## La6Ir2CoAu (space group No. 146)
mBEEF results
D(E) averaged from about 0.4 eV below to about 0.4 eV above EF: 0.794 states/eV per atom